Calculated properties

With DFT (LDA), we obtain for PdCo3Si4 [R3, #146] (remark: doubtful: it includes the strain energy of another functional's geometry) an E_form of -0.6 eV per atom.
With DFT-HSE06, we obtain for MnRh2Si [Fm-3m, #225] an E_form of -0.9 eV per atom.
With PBEsol+D3(BJ), we obtain for CsSr2O6I [R-3] an E_form of -1.9 eV per atom.
Calculations on Pb6SiO8 [F-43m] with SCAN (remark: doubtful: it includes the strain energy of another functional's geometry) yield an E_form of -1.6 eV per atom.
Calculations on ZrTaW8 [P-1] with DFT-r2SCAN yield an E_form of 0.0 eV per atom.
With PET-OMat-S (machine-learned potential), we obtain for Heusler VRu2Ga an E_form of -0.4 eV per atom.
Calculations on Ru2AlSi [Fm-3m, #225] with TM yield an E_form of -0.8 eV per atom.
With DFT-r2SCAN, we obtain for ScAuAg [I4mm, #107] an E_form of -0.6 eV per atom.
Calculations on V2PdN [R3m] with PET-OMAD-S (machine-learned potential) yield an E_form of -0.9 eV per atom.
Calculations on LaZnPO [R-3m, #166] with DFT (LDA) (remark: doubtful: it includes the strain energy of another functional's geometry) yield an E_form of -2.0 eV per atom.
With SevenNet-0 (machine-learned potential), we obtain for BaBS3 [P1, #1] an E_form of -1.1 eV per atom.
Calculations on CuSiPS [R3m, #160] with DFT-r2SCAN yield an E_form of -0.4 eV per atom.